{"compound": "Fe₂Pt₃Ni₃", "space_group": "#25", "system": "neutral vacant Fe site (site 2 of 2), simulation box of 32 atoms", "method": "PBEsol", "mean density of states in a window of roughly ±0.4 eV centred on E_F [states/eV per atom]": 0.900, "spin polarisation near the Fermi level [%]": -38.57, "net μ_spin per cell [μB]": 34.34, "maximum spin magnetic moment on a single atom [μB]": 3.031}
{"compound": "VMoSTe₃", "space_group": "#156", "system": "As atom occupying a Te lattice site (site 2 of 3), on 1 of 12 sublattice sites", "method": "r2SCAN", "mean density of states in a window of roughly ±0.4 eV centred on E_F [states/eV per atom]": 0.257, "spin polarisation near the Fermi level [%]": 6.76, "net μ_spin per cell [μB]": 3.633, "maximum spin magnetic moment on a single atom [μB]": 1.220}
{"compound": "PdNiGeSi", "space_group": "#25", "system": "Cu atom occupying a Ni lattice site, dopant: Cu, 25%", "method": "PBEsol", "mean density of states in a window of roughly ±0.4 eV centred on E_F [states/eV per atom]": 0.352}
{"compound": "WMo₂C₃", "space_group": "#187", "system": "neutral N at an interstitial site, simulation box of 24 atoms", "method": "LDA", "mean density of states in a window of roughly ±0.4 eV centred on E_F [states/eV per atom]": 0.189}
{"compound": "tetragonal FeTe", "space_group": "#129", "system": "neutral antisite Fe on the Te sublattice, simulation box of 32 atoms", "method": "rVV10", "mean density of states in a window of roughly ±0.4 eV centred on E_F [states/eV per atom]": 0.717, "spin polarisation near the Fermi level [%]": 12.13, "net μ_spin per cell [μB]": 35.38, "maximum spin magnetic moment on a single atom [μB]": 2.942}
{"compound": "hcp Zn", "space_group": "#194", "system": "neutral O at an interstitial site, simulation box of 36 atoms", "method": "PBE", "mean density of states in a window of roughly ±0.4 eV centred on E_F [states/eV per atom]": 0.212}
{"compound": "ScAuGe", "space_group": "#186", "system": "neutral antisite Au on the Sc sublattice, simulation box of 36 atoms", "method": "PBEsol", "mean density of states in a window of roughly ±0.4 eV centred on E_F [states/eV per atom]": 0.259}
{"compound": "Nb₃B₂", "space_group": "#127", "system": "O atom occupying a B lattice site, on 1 of 12 sublattice sites", "method": "r2SCAN", "mean density of states in a window of roughly ±0.4 eV centred on E_F [states/eV per atom]": 0.316}
{"compound": "Nb₆AlGa", "space_group": "#200", "system": "Zn atom occupying a Ga lattice site, on 1 of 4 sublattice sites", "method": "r2SCAN", "mean density of states in a window of roughly ±0.4 eV centred on E_F [states/eV per atom]": 1.174}
{"compound": "WGe₂", "space_group": "#71", "system": "Ta atom occupying a W lattice site, biaxial ε_∥ = +0.8% on (100), doping level 1/9", "method": "PBE", "mean density of states in a window of roughly ±0.4 eV centred on E_F [states/eV per atom]": 0.314}
{"compound": "In3Na5O4", "space_group": "Pmm2", "system": "Pb substituting for In (3-fold site), 16.7% Pb", "method": "PBE", "mean density of states in a window of roughly ±0.4 eV centred on E_F [states/eV per atom]": 0.110}
{"compound": "BaIrAgIn2", "space_group": "I4mm", "system": "Pd substituting for Ag, 1 in 5", "method": "PBEsol", "mean density of states in a window of roughly ±0.4 eV centred on E_F [states/eV per atom]": 0.603}